Calculated properties

Calculations on In on Hf's site in HfC [Fm-3m] with r²SCAN (remark: not checked against measurements) yield a solution energy (against bulk In and bulk Hf) of 6.25 eV.
With HISS, we obtain for a silicon monovacancy near the interface of HfO2 with the (001) face of silicon (4.6 Å into the Si from interface 2, the lower (001) face of Si against HfO2, at a site bonded to 4 Si) (remark: one site in one model; the same calculation in HSE06 missed its lab check) an effective correlation energy U (charge +1) of 0.23 eV.
With r²SCAN + Kubo-Greenwood on PBEsol geometries, we obtain for amorphous W60Si15N25 (melt-quenched, atoms at rest) (remark: this method missed its lab check on glasses; quenched so fast that a real film may be bonded otherwise; a learned potential made the glass) a residual resistivity of 191 μΩ cm.
With TASK, we obtain for a complex of hydrogen with silicon-site boron close to where Si4O5N2 meets (001)-oriented Si (in the silicon, 1.1 Å away from interface 1) (remark: one site in one model; one charge is only metastable; includes a wider rearrangement of the stack; the same calculation in HSE06 missed its lab check) a transition level above valence band of Si (+2/+1) of 1.41 eV and a transition level above valence band of Si (+1/0) of -2.90 eV.
With HSE06 on r²SCAN geometries, we obtain for an In atom (bonded to 6 O at 2.09 to 2.39 Å) in amorphous In2O3 (defect-free, quenched sample 5) (remark: such values missed their lab check, which had only other elements; a learned potential made the glass) a quadrupole coupling C_Q of ¹¹⁵In of -201 MHz.
With RPBE on r²SCAN geometries, we obtain for the recoil ejection of Br from the surface of initially bare Si(100), with buckled dimers (p(2×2)), then modified (added Br: 1.7 per nm²) (kick along the outward normal to the Br atom, which has 1 Br-Si bond to the surface and is outermost, 1.18 nm² cell at 0 K) (remark: the same calculation in r2SCAN missed its lab check on differences between elements' cohesive energies) a frozen-atom removal energy (to take neutral Br far away with every atom frozen) of 3.29 eV.
With r²SCAN, we obtain for V_La-mediated Sc_La diffusion in A-La2O3 (path: the lowest for long-range travel within one plane, charge -3) (remark: not checked against measurements) a migration barrier of 1.77 eV.
With PBE0-D3(BJ)//ωB97X-D3(BJ), we obtain for the gas-phase dissociative ionization e⁻ + NiMe2(cod) → NiMe(cod) + CH3⁺ + 2 e⁻ (cod: 1,5-cyclooctadiene) (remark: not checked against measurements) a thermochemical threshold energy at 0 K of 11.64 eV.
Calculations on a free-standing (010) slab, 2.48 nm thick, of ZrSi2 [Cmcm] (16-atomic-layer slab, Si-terminated on both sides, unrelaxed spacing of 2.14 Å to the subsurface Zr layer) with PBEsol on rescaled r²SCAN geometries yield a density of states at the Fermi level of 0.379 states/(eV atom).
With r²SCAN with a full core hole, we obtain for an O atom (neighbours Zn at 1.96 Å (which has 4 O), Zn at 2.02 Å (4 O), Zn at 2.06 Å (4 O), In at 2.22 Å (5 O)) in a-InGaZnO4 cooled at a rate of 270 × 10¹² K/s (non-defective cell, melt-quench realization 6, spectrum broadened by 1 eV, photon energies calibrated using the experimental ZnO peak) (remark: not checked against measurements; a learned potential made the glass) a peak cross-section of the O K-edge absorption (1st of 3 peaks) of 1.23 Mb, a peak cross-section of the O K-edge absorption (2nd of 3 peaks) of 0.64 Mb and a peak cross-section of the O K-edge absorption (3rd of 3 peaks) of 0.43 Mb.
With r²SCAN-D4//ωB97X-D3(BJ), we obtain for the gas-phase oxidative addition Rh(hfac)(CO) + H2O → RhH(hfac)(OH)(CO) (hfac: hexafluoroacetylacetonate) (remark: the same calculation in ωB97M-V missed its lab check on activation energies) an activation enthalpy at 298 K (from separated reactants, singlet path) of -22.8 kJ/mol.
With r²SCAN, we obtain for a threefold-coordinated Ge with a dangling bond, bonded to two Ge and one Si, near the interface of SiO2 on strain-relaxed Si0.25Ge0.75(001) (0.5 Å into the Si0.25Ge0.75 from interface 2, total charge +1, reaction: Ge-H → bare Ge + H in a nearby bond) (remark: one path at one site in one model; the products have a lower arrangement; the same calculation in HSE06 missed its lab check) an energy of the final state relative to the neutral passivated site alone and a hole at the valence edge of Si0.25Ge0.75 of 2.07 eV.
Calculations on a shorted capacitor of polar (Pca21) HfO2 (111) between Ru(0001) electrodes (6 cation planes thick, hcp Ru strained to fit the film, abrupt single-domain model, polarization counted from cubic fluorite, with 1/2 O removed and 1/2 F added for each outermost cation at its top interface, polarized toward the top interface) with TASK on r²SCAN+rVV10 geometries (remark: the same calculation in HSE06 missed its lab check) yield an electron barrier (interface that the polarization points away from) of 2.57 eV, an electron barrier (interface that the polarization points toward) of 2.72 eV, a hole barrier (interface that the polarization points away from) of 3.22 eV and a hole barrier (interface that the polarization points toward) of 3.07 eV.
With r²SCAN+rVV10 on r²SCAN geometries, we obtain for one impact of a neutral 15 eV He atom on clean W(100) surface (at normal incidence, lateral offsets 1.86 Å and 1.91 Å from two W atoms at the top, surface at 0 K) (remark: not checked against measurements; a longer run might end differently; one trajectory, not a mean; too near zero to tell its sign) a lasting energy change (of the relaxed slab holding the He and whatever left it, at rest, over the untouched slab and the free projectile) of -0.02 eV.
With DD-r²SCAN, we obtain for N on O's site next to N on O's site in monoclinic HfO2 [P21/c] (on the O site with 3 Hf neighbours at a mean 2.08 Å and the O site with 3 Hf neighbours at a mean 2.08 Å, net spin 1 μB at charge +3 and 2 μB at charge +2, in a metastable form at charge +3) (remark: it has rearranged away from the named sites; the spin is unsure; such values missed their lab check) a vertical emission energy if radiative (electron capture at charge +3) of 2.90 eV and a vertical photoionization energy (electron release from charge +2) of 5.70 eV.
Calculations on the aqueous cleavage of the Cd-Se bond of Cd(OH)(H2O)2-SeH (a cluster model of CdSe) by acid hydrolysis with H3O⁺ (3 further explicit waters, etchant at 1 mol/L, hydrolysis) with ωB97M-V/C-PCM//B3LYP-D4 (remark: this method missed its lab check; the change with temperature is unreliable; a structure keeps a stray imaginary mode; the metal has fewer neighbors than in many solids, so may react far more easily than its film; the metal may hold too few waters; ωB97M-V's barriers on metals are below measured ones) yield a log10 of the Eyring rate per bond in s⁻¹ (80 °C, 1 mol/L of etchant) of 4.9 and a log10 of the Eyring rate per bond in s⁻¹ (160 °C, 1 mol/L of etchant) of 6.4.